When a vacuum-separated Hf<sub>0.5</sub>Zr<sub>0.5</sub>O<sub>2</sub> (110) slab containing 4 cation planes and constructed from the nonpolar orthorhombic structure (space group Pbcn) (indexed on a 5.0 × 5.7 × 5.2 Å cell, Hf and Zr in alternate planes, with 3 H2O taken up on each face per 39 Å² cell) is calculated with one-shot HSE06 on r²SCAN+rVV10 orbitals and geometries (remark: the same calculation in r2SCAN+rVV10 missed its lab check; it may have no barrier to the lower form; only metastable), the E<sub>surf</sub> (mean of both faces, relative to the crystal and free H2O at 0 K) is -0.21 J/m^2 and the energy of adsorption on the initially bare film, per H<sub>2</sub>O (negative when energetically favoured) is -1.330 eV. When a Pca2_1 HfO<sub>2</sub> (010) slab in vacuum (2 cation layers) (polar axis c, bare) is calculated with PBEsol on r²SCAN+rVV10 geometries (remark: not checked against measurements; it may have no barrier to the lower form; only metastable), the E<sub>surf</sub> (mean of both faces) is 1.79 J/m^2, the energy measured from that of the bulk P21/c monoclinic structure is 1533.0 meV per cation and the magnitude of the vacuum potential step across the slab is 0.01 eV.